First-principles data

At the rSCAN level, ZrCu2Zn in Fm-3m shows a density of states within about 0.2 eV of the Fermi level of 0.323 states/eV per atom and a mean Fermi velocity of 5.838 10⁵ m/s.

At the PET-OMat-S (machine-learned potential) level, Ag3Ga in Pm-3m shows a volume of 17.5 Å³/atom.